Computed values

formula	symmetry	system	theory	midgap formation energy [eV]
rhombohedral Sr₆YAlB₆O₁₈	R-3	boron monovacancy, in the growth that favours it most	r²SCAN with HSE06 band edges	2.01